Task: estimate the strained cells' levels (r2SCAN, without spin-orbit coupling) result for AsCaRb (#194) (temperature: 900, bands: hse06, carriers: holes, doping: 19).
Answer: deformation potential constant for holes 1.2 eV

Q: What does HSE06+D3 give for Ga2GeN4Zn (#31)?
A: The average volume per atom is 11.1 Å^3/atom.

Task: estimate the HSE06 result for CdS3Zn2 (#9).
Answer: calculated Eg^dir 2.78 eV, density 4.34 g/cm3 and energy relative to competing phases 10 meV/atom

Task: estimate the r2SCAN result for the (331) surface of Fe2CoGa (F-43m).
Answer: surface energy σ 2.12 J m-2

Q: What does r2SCAN give for MnFe6Ge (Cmmm)?
A: The magnetic moment per atom is 1.27 Bohr magnetons per atom.

Q: What does a calculation of effective masses (r2SCAN on HSE06's structure, without spin-orbit coupling) give for Lu2MgS4 thiospinel?
A: The energy separation between the CBM and the opposite-spin conduction band edge is 0.00 eV, the interband spacing to the next-higher band at the electron band edge is 0.43 eV, the closest approach in energy of the top valence band to the next lower band around the VBM is 0.00 eV, the minimum eigenvalue of the hole effective-mass tensor is 1.12 m_e, the effective hole mass mh* along the direction of largest mass is 1.12 m_e and the absolute VBM offset between spin channels is 0.00 eV.

Q: What does linear response in r2SCAN give for Tb6In2C (Fm-3m)?
A: The electron-phonon coupling constant λ is 0.593.

Q: What does r2SCAN give for Nb5Si3 (#140)?
A: The density is 7.07 g/cm3, the energy relative to competing phases is -61 meV/atom, the cohesive energy is 6.49 eV atom⁻¹ and the DOS(EF) is 0.37 per eV per atom.
In the lab, it shows a density of 7.13 g/cm³ (α, X-ray).

Q: What does r2SCAN give for the (310) surface plane of C3Sc4 (#220) (remark: may be polar)?
A: The surface energy σ is 1.95 J m-2.

Q: What does r2SCAN give for the (111) surface plane of FeN (#216) (remark: may be polar)?
A: The surface energy σ is 1.68 J m-2.

Task: estimate the r2SCAN result for Al2CNb3 (#213).
Answer: bulk modulus B 199 GPa

Task: estimate the Boltzmann equation in r2SCAN+rVV10, with Zn's mass set to 200.6 result for Ga4Sb4TeZn (#160) (temperature: 300, grain: 20, mass of: Zn, mass: 200.6).
Answer: share of κ_lat due to interband phonon tunnelling at 300 K (r2SCAN, Boltzmann equation, mass substitution on one element) 0.81 %, 4-phonon to total scattering rate ratio τ_4ph⁻¹/τ_tot⁻¹ for heat-carrying modes with one element's mass rescaled (phonon BTE, r2SCAN, 300 K) 14.5 %, phonon mean free path at 50% cumulative lattice thermal conductivity at 300 K (BTE, r2SCAN, one element's mass changed) 88.7 nm, κph,a (300 K, r2SCAN BTE, modified mass for one atomic species) 12.56 W/mK, phonon thermal conductivity along the b axis at T = 300 K from r²SCAN Boltzmann transport calculations with the mass of one atomic species modified 12.56 W/mK and phonon thermal conductivity in the c direction at 300 K from the BTE with r2SCAN force constants and one element assigned a different mass 6.07 W/mK